Simulation summary

Within DFT-PBEsol, Zr2CoCu [Pm, monoclinic] (ε_[001] = +1.5%, uniaxial) is found to have a DOS within ~0.2 eV of EF of 0.888 states/eV per atom and a mean magnitude of the group velocity on the Fermi surface of 2.251 10⁵ m/s.

Within DFT-r2SCAN, B2 FeCo [Pm-3m] is found to have a DOS within ~0.2 eV of EF of 0.346 states/eV per atom, a mean magnitude of the group velocity on the Fermi surface of 6.612 10⁵ m/s, a spin polarisation near the Fermi level of -24.49 % and a largest single-site spin moment (m_max) of 3.027 μB. Experimentally, it has an ordered moment of 3.05 μB (ordered CsCl type, for Fe, approximate).

Ba2InBi [Amm2, orthorhombic] (+3.6% [100]/[001] shear strain) was studied in DFT (LDA), where its DOS within ~0.2 eV of EF equals 0.646 states/eV per atom and its mean magnitude of the group velocity on the Fermi surface equals 3.079 10⁵ m/s.

Within DFT-PBE, Y2FeAlO6 [Fm-3m] (at 5 GPa) is found to have a DOS within ~0.2 eV of EF of 0.383 states/eV per atom, a spin polarisation near the Fermi level of -99.99 % and a largest single-site spin moment (m_max) of 0.806 μB.

SiGe [P6_3/mmc, hexagonal] was studied in DFT-PBE (remark: doubtful), where its DOS within ~0.2 eV of EF equals 0.336 states/eV per atom.

Within DFT-PBEsol, Hf2VN3 [P-3m1, trigonal] (constrained to the Hf2ZrN3 lattice) is found to have a DOS within ~0.2 eV of EF of 0.537 states/eV per atom.

Within DFT-PBEsol, FeCoB [Ima2, orthorhombic] is found to have a DOS within ~0.2 eV of EF of 0.725 states/eV per atom, a spin polarisation near the Fermi level of -23.94 % and a largest single-site spin moment (m_max) of 1.899 μB.

Within DFT-r2SCAN, Au2Bi [P6_3/mmc, hexagonal] is found to have a DOS within ~0.2 eV of EF of 0.349 states/eV per atom.

Ni2AuGe [Fm-3m] (at 3 GPa) was studied in DFT-PBEsol, where its DOS within ~0.2 eV of EF equals 0.554 states/eV per atom and its mean magnitude of the group velocity on the Fermi surface equals 6.053 10⁵ m/s.

Within r2SCAN+SOC, Zr3CN [R-3, rhombohedral] (ε_[0001] = +0.8%, uniaxial) is found to have a DOS within ~0.2 eV of EF of 0.687 states/eV per atom.

Within rev-vdW-DF2, ZrVW [Imma] (-1% biaxial strain in the (001) plane) is found to have a DOS within ~0.2 eV of EF of 1.117 states/eV per atom, an energy relative to the unstrained structure of 2.208 meV atom⁻¹ and a mean biaxial stress (tension positive) of -2.203 GPa.

GaGeSbTe4 [I-4m2] was studied in DFT (LDA), where its DOS within ~0.2 eV of EF equals 0.517 states/eV per atom.

WC2 [P6_422, hexagonal] was studied in DFT-PBE, where its DOS within ~0.2 eV of EF equals 0.323 states/eV per atom.

Within DFT-r2SCAN, LaS [Fm-3m, cubic] (constrained to the LaSe lattice) is found to have a DOS within ~0.2 eV of EF of 0.631 states/eV per atom and a mean magnitude of the group velocity on the Fermi surface of 6.537 10⁵ m/s.

Within r2SCAN+rVV10, CoNi2Al3 [P4/mmm, tetragonal] is found to have a DOS within ~0.2 eV of EF of 0.441 states/eV per atom.

Within DFT (LDA), AuGaBi2 [P4/mmm, tetragonal] (remark: doubtful) is found to have a DOS within ~0.2 eV of EF of 0.453 states/eV per atom and a mean magnitude of the group velocity on the Fermi surface of 9.713 10⁵ m/s.

Within DFT-PBEsol, Ni8CN [P4/mmm] (spins ferromagnetic) is found to have a DOS within ~0.2 eV of EF of 1.555 states/eV per atom, a spin polarisation near the Fermi level of -49.00 % and a largest single-site spin moment (m_max) of 0.682 μB.

Within DFT-PBE, gamma-TiAl [P4/mmm, tetragonal] (-2.4% equibiaxial strain in (100)) is found to have a DOS within ~0.2 eV of EF of 0.880 states/eV per atom, a mean magnitude of the group velocity on the Fermi surface of 3.782 10⁵ m/s, an energy relative to the unstrained structure of 13.30 meV atom⁻¹ and a mean biaxial stress (tension positive) of -5.169 GPa.

Within DFT-r2SCAN, ZnSiSb2 [P4/mmm, tetragonal] is found to have a DOS within ~0.2 eV of EF of 0.426 states/eV per atom.

bcc Fe [Im-3m, cubic] (ε_[001] = +1.2%, uniaxial) was studied in DFT-PBE, where its DOS within ~0.2 eV of EF equals 0.932 states/eV per atom, its mean magnitude of the group velocity on the Fermi surface equals 4.190 10⁵ m/s, its spin polarisation near the Fermi level equals 45.87 % and its largest single-site spin moment (m_max) equals 2.142 μB. When unstrained Fe (bcc, Im-3m) is measured, the ordered moment is 2.2 μB (for Fe, 0 K, neutron diffraction).

Within DFT-PBE, NbMoN2 [P-6m2, hexagonal] (under 7.5 GPa) is found to have a DOS within ~0.2 eV of EF of 0.444 states/eV per atom and a mean magnitude of the group velocity on the Fermi surface of 4.907 10⁵ m/s.

Within DFT-PBE, PtNiGeSi [Pm] is found to have a DOS within ~0.2 eV of EF of 0.274 states/eV per atom.

hR6-CaSi2 was studied in DFT (LDA), where its DOS within ~0.2 eV of EF equals 0.178 states/eV per atom.

CuCd [Pm-3m, cubic] (constrained to the CuZn lattice) was studied in AM05, where its DOS within ~0.2 eV of EF equals 0.218 states/eV per atom and its mean magnitude of the group velocity on the Fermi surface equals 14.87 10⁵ m/s.